Computed values

Q: What does ωB97M-V//ωB97X-D3(BJ) give for gaseous TiH3 (name: titanium trihydride) (remark: not checked against measurements)?
A: The vertical ionization energy is 8.82 eV, the adiabatic ionization energy (the cation is rearranged) is 7.07 eV, the vertical electron affinity is 0.87 eV, the adiabatic electron affinity is 1.21 eV and the anion vertical detachment energy is 1.50 eV.

Task: estimate the B2GP-PLYP-D3(BJ)//ωB97X-D3(BJ) result for gaseous GaH3(NMe3) (name: trihydrido(trimethylamine)gallium) (remark: not checked against measurements; the ion is at best metastable; a dipole-bound anion wouldn't show in this basis).
Answer: adiabatic electron affinity (the anion is in loosely held pieces) -0.75 eV

Q: What does LAK with a full core hole on r2SCAN geometries give for an O atom (of a hydroxyl; neighbours Zn at 1.96 Å (which has 4 O), Zn at 2.03 Å (5 O), Zn at 2.07 Å (5 O); H at 1.017 Å; 1.02 Å from the defect) at interstitial H (charge +1; as a hydroxyl; nearest metals Zn at 2.2 Å, Zn at 2.4 Å, Zn at 2.5 Å, In at 2.6 Å and In at 2.7 Å) in In-Zn-O in the amorphous phase (In:Zn at. ratio 1:1) (spectrum broadened by 1 eV, photon energies calibrated using the experimental ZnO peak) (remark: such values missed their lab check; a learned potential made the glass; includes a lasting rearrangement of the glass)?
A: The onset of the O K-edge absorption (where the cross-section reaches 0.25 Mb) is 533.57 eV, the centroid of the O K-edge absorption (over 528 to 548 eV) is 539.62 eV, the peak energy of the O K-edge absorption (1st of 2 peaks) is 536.1 eV and the peak energy of the O K-edge absorption (2nd of 2 peaks) is 538.8 eV.

Q: What does r2SCAN+rVV10//rev-vdW-DF2 give for CH3NH adsorbed on Si-terminated C49-TiSi2(021) (axes a < c < b) (remark: the same calculation in rev-vdW-DF2 missed its lab check)?
A: The formation energy (against CH4(g), NH3(g) and H2(g)) is -0.48 eV.

Task: estimate the ωB97M-V//r2SCAN+rVV10 result for BH3 adsorbed on amorphous HfO2 with 6.7 OH per nm² (coverage 0.84 per nm², intact) (remark: not checked against measurements; one small patch, and a learned potential made the glass; counts from the monomer, though the vapour can be largely dimers).
Answer: adsorption energy (negative if bound) -1.84 eV

Task: estimate the RPBE//rev-vdW-DF2 result for the reaction MoCp(CO)2(NO)* → MoCp(CO)(NO)* + CO* on Mo(110) (remark: this method puts whole depositions too far uphill).
Answer: reaction energy (each species adsorbed separately) -0.17 eV

Q: What does CCSD(T)//PBE0-D3(BJ) give for the gas-phase reaction BiH3 → BiH + H2 (remark: not checked against measurements; spin-orbit coupling is treated only roughly)?
A: The reaction enthalpy at 298 K is 14.2 kJ/mol.

Task: estimate the PBEsol on HSE06 geometries result for an O dangling bond (backed by one Si) (charge -1; 3.6 Å into the amorphous SiO2 from the interface; nearest its centre are O at 0.0 Å, Si at 1.5 Å and O at 2.7 Å) in a stack of structural model 2 of SiO2 on (110)-oriented Si (remark: atoms' shifts narrowly missed their lab check; one small model of the interface).
Answer: initial-state O 1s binding-energy shift caused by the defect (one atom 3.5 Å from the defect's centre) -0.63 eV, initial-state Si 2p binding-energy shift caused by the defect (one atom 3.9 Å from the defect's centre) -0.60 eV, initial-state O 1s binding-energy shift caused by the defect (one atom 4.0 Å from the defect's centre, the lower in value of 2 sorts there) -0.53 eV, initial-state O 1s binding-energy shift caused by the defect (one atom 4.0 Å from the defect's centre, the higher in value of 2 sorts there) -0.46 eV and initial-state Si 2p binding-energy shift caused by the defect (one atom 4.1 Å from the defect's centre) -0.73 eV

Task: estimate the rev-vdW-DF2 result for TaI2 adsorbed on N-terminated ε-TaN(10-11) (remark: some starts fell apart, so it may be short-lived).
Answer: shortest bond from adsorbate Ta to surface N 2.02 Å, shortest bond from adsorbate Ta to surface Ta 2.81 Å, shortest bond from adsorbate I to surface Ta 3.00 Å and longest Ta-I bond length within the adsorbate 2.83 Å

Q: What does DFT-r2SCAN give for an O atom (bonded to 1 In and 2 Ga; 3.22 Å from the defect) at an O vacancy holding two H (charge +2; as one H on metal and a hydroxyl; the missing O was bonded to 1 In and 2 Ga; nearest metals In at 2.0 Å, Ga at 2.2 Å, Ga at 2.2 Å, Ga at 3.2 Å and In at 3.3 Å) in In-Ga-O in the amorphous phase (In:Ga at. ratio 1:1) (remark: not checked against measurements; a learned potential made the glass; the structure isn't a minimum in HSE06; without the cell's charged background, about 0.2 eV higher per unit of positive charge; with the core hole its sign may differ)?
A: The initial-state O 1s binding-energy shift (relative to its element's mean in the defect-free film) is 0.13 eV and the initial-state O 1s binding-energy shift (relative to the same atom without the defect) is 0.16 eV.

Task: estimate the ωB97M-V without VV10//ωB97X-D3(BJ) result for gaseous AlCl2(NHtBu) (name: (tert-butylamido)dichloroaluminium).
Answer: dipole moment 2.75 D

Q: What does r2SCAN+rVV10 give for the reaction Si-N + NH3 → Si-NH2 + H-N of one molecule with one Si-N bond in amorphous SiBCN (hydrogen content 8 at.%, cell composition Si28B24N54C8H10) (one typical reaction site, bond length 1.74 Å, first shell of the attacked Si: 4 N, of the leaving N: 1 B and 2 Si at 116° and 121° to the bond) (remark: this method missed its lab check on reaction energies; the glass is a bond-switching model; other bonds change too; this glass's gap and easiest reactions may be those of defects; the attacked bond doesn't fully break)?
A: The reaction energy (from the free gas and the empty glass, negative if favourable) is 1.63 eV.

Q: What does rev-vdW-DF2//r2SCAN+rVV10 give for the etch step (*Si)GeBr3 + H(g) → *Si• + GeHBr3(g) (H• breaking the last Ge-Si back bond, from the Ge side) on Si(111), with one H on each top Si atom (1.15 nm² cell) (remark: r2SCAN+rVV10 missed its lab check on barriers; its electronic state is in doubt; semilocal DFT tends to lower or remove radicals' barriers; the saddle covers only a later part of the step; the saddle covers only part of the step)?
A: The reverse barrier (from the adsorbed products) is 0.54 eV.

Task: estimate the r2SCAN ΔSCF on r2SCAN+rVV10 geometries result for an I atom (bonded to Si) of intact adsorbed SiH2I2 on β-Si3N4(0001) with 6.0 NH2 and 6.0 NH per nm² (coverage 0.67 per nm²) (remark: its lab check passed, but had no case like this).
Answer: core-level I 3d5/2 binding energy (from the vacuum level of the adsorbate-free surface, calibrated to one measured line) 623.92 eV

Task: estimate the r2SCAN+rVV10 result for CF on hydroxylated α-quartz SiO2(0001) with 9.7 geminal (Q2) silanols per nm² (molecularly adsorbed at 0.70 per nm²) (remark: at best metastable, as a reacted form is lower in r2SCAN+rVV10).
Answer: shortest bond from adsorbate C to surface O 1.61 Å and largest change in C-F bond length on adsorption 0.056 Å

Q: What does DFT-r2SCAN give for a Zn atom (bonded to 3 O; 3.81 Å from the defect) at an O vacancy (charge 0; the missing O was bonded to 3 In and 1 Zn; nearest metals Zn at 1.7 Å, In at 1.8 Å, In at 2.2 Å, In at 2.6 Å and Zn at 3.5 Å) in amorphous indium gallium zinc oxide with an atomic ratio of In:Ga:Zn = 2:1:1 (remark: such values missed their lab check; a learned potential made the glass)?
A: The quadrupole coupling C_Q of ⁶⁷Zn is 56.8 MHz and the field-gradient asymmetry η is 0.38.

Task: estimate the ωB97M-V/SMD//B3LYP-D4 result for the aqueous cleavage of the Si-O bond of Si(CH2SiH3)(OH)2-OSiH3 (a cluster model of a low-k film or a silane's monolayer) by HF (3 additional explicit water molecules, 1 M etchant, associative mechanism) (remark: this method missed its lab check).
Answer: electronic energy of the reactant complex relative to the separated reactants -36.0 kJ/mol, electronic energy of the first transition state relative to the separated reactants (Si-F forms and 2 H transfers) -1.4 kJ/mol, electronic energy of the first intermediate relative to the separated reactants (adduct) -15.5 kJ/mol, electronic energy of the second transition state relative to the separated reactants (H transfer) -13.5 kJ/mol, electronic energy of the second intermediate relative to the separated reactants (adduct) -23.7 kJ/mol and electronic energy of the third transition state relative to the separated reactants (Si-O breaks) -17.7 kJ/mol

Q: What does DFT-r2SCAN give for a free-standing 0.45 nm thick (110) film of TiN (space group Fm-3m) (3 atomic layers)?
A: The relaxed interlayer spacing (layers 1 and 2 from the top) is 1.406 Å and the relaxed interlayer spacing (layers 2 and 3 from the top) is 1.406 Å.

Q: What does PBE0-D3(BJ)//ωB97X-D3(BJ) give for gaseous In(Me-amd) (name: (N,N'-dimethylacetamidinato)indium) (remark: not checked against measurements)?
A: The vertical ionization energy is 7.21 eV and the adiabatic ionization energy is 6.87 eV.

Task: estimate the one-shot HSE06 on r2SCAN+rVV10 orbitals and geometries result for a free-standing α-PbO2-type (Pbcn) TiO2(110) slab with 3 cation layers (4.5 x 5.5 x 4.9 Å reference cell for hkl, uncovered surfaces) (remark: not checked against measurements; one-shot gaps come out too wide in this compound; the k-mesh can miss a band edge).
Answer: electron affinity (mean of both faces) 3.69 eV and calculated band gap (counting any surface states) 4.6 eV

Task: estimate the PBEsol + non-self-consistent spin-orbit coupling on rescaled r2SCAN geometries result for a freestanding 0.7-nm-thick (10-10)-oriented thin film of Ru (space group #194) (6 atomic planes, top and bottom Ru-terminated and truncated 0.78 Å above the next plane, [1-210] transport at 300 K) (remark: not checked against measurements; functionals differ widely on its moments).
Answer: ballistic conductance per width 16.0 G₀/nm, ballistic conductance per cross-sectional area 1.77 ×10¹⁵ S/m², ratio to the bulk's ballistic conductance per area 1.22 and ratio to the bulk's conductivity (at the same constant relaxation time) 0.780

Task: estimate the DFT-r2SCAN result for Cd-doped wurtzite ZnO with Cd on 33.3% of cation sites (zero pressure, one Zn32Cd16O48 SQS) (remark: the same calculation in r2SCAN+rVV10 missed its lab check).
Answer: optical permittivity perpendicular to c 5.20 and optical permittivity along c 5.20

Q: What does DD-r2SCAN + one-dimensional multiphonon theory with HSE06 coupling give for interstitial O in 4H-SiC (space group P63mc) (net spin 1 μB at charge +1 and 0 μB at charge 0, in a metastable form at charge 0) (remark: from an extrapolated curve; such values missed their lab check badly, and real capture can be far faster)?
A: The direct multiphonon capture cross-section at 300 K (hole capture at charge 0) is 3.6e-16 cm².

Task: estimate the rev-vdW-DF2 result for the Langmuir–Hinshelwood step H* + Sc(CH3CH(CH2)CH3)I2* → CH3CH(CH3)CH3* + ScI2* on Al3Sc(111) (Al/Sc-terminated) (remark: this method missed its lab check; the saddle is only one stage's, and another may be higher; DFT didn't follow the whole path).
Answer: activation barrier from the separately adsorbed reactants 0.77 eV

Q: What does r2SCAN+rVV10 give for the reaction [S]* + Zr(NMe2)4 → NMe2* + [S]Zr(NMe2)3* (Zr(NMe2)4 = tetrakis(dimethylamido)zirconium) at a full inhibitor layer of butanethiol (bound by BuSH → C4H9* + S* + ½ H2; 2.7 per nm²) on pristine W(110) (surface cell area 1.48 nm²) (remark: not checked against measurements)?
A: The reaction energy (from the separated reactants to the adsorbed products) is -0.31 eV and the reaction energy (from the separated reactants to the separated products) is 4.25 eV.

Q: What does ωB97M-V/C-PCM//B3LYP-D4 with no outer waters give for the formation of [FeCl4]⁻ from [FeCl3(H2O)3] and Cl⁻ in aqueous solution with release of 3 H2O (remark: the same calculation in ωB97M-V/SMD missed its lab check)?
A: The log10 of the binding constant at 25 °C is 7.2.

Task: estimate the ωB97X-D3(BJ) result for gaseous CHBrI2⁺ (doublet, rearranged, cation of: bromodiiodomethane).
Answer: Hirshfeld spin population on the Br atom 0.00 and Hirshfeld spin population on each I atom 0.49

Q: What does r2SCAN+rVV10 give for wurtzite Ga0.75Sc0.25N with La on 4.17% of the cation sites (stress-free, one quasi-random Ga34Sc12La2N48 cell) (remark: not checked against measurements)?
A: The lattice constant a is 3.303 Å and the lattice constant c is 5.223 Å.

Task: estimate the PBEsol on r2SCAN geometries result for vacancy-mediated migration of Zn in CuAl2 (space group #140) (substitutional on the Al site, paired with an Al vacancy, chemical potentials limited by the elemental phases or spontaneous vacancy formation, competing compounds neglected) (remark: the same calculation in r2SCAN missed its lab check; diffusion in real samples may be far faster).
Answer: activation energy of diffusion with equilibrium vacancies (Cu-rich) 1.78 eV and activation energy of diffusion with equilibrium vacancies (Al-rich) 2.04 eV

Task: estimate the r2SCAN+rVV10//rev-vdW-DF2 result for the reaction CHNH* → HCN* + H* on Ru/Si-terminated CsCl-type RuSi(110) (remark: the same calculation in rev-vdW-DF2 missed its lab check).
Answer: activation barrier from the adsorbed reactant 1.41 eV

Q: What does PBE0-D3(BJ)//ωB97X-D3(BJ) give for gaseous NiCp (name: (cyclopentadienyl)nickel)?
A: The vertical ionization energy is 6.71 eV and the adiabatic ionization energy is 6.77 eV.

Task: estimate the r2SCAN+rVV10 result for one NH3 molecule in hydrogenated amorphous carbon (a-C:H) with 36% H (modelled as C96H54) (at one cell's lowest site, centred 2.57 Å from the nearest atom of the undisturbed glass, closest contact H to H 2.25 Å) (remark: not checked against measurements; the glass is a bond-switching model; for the intact gas, which may also react with the glass).
Answer: solution energy (from the free gas, negative if bound) -0.52 eV and zero-point correction to the solution energy 0.05 eV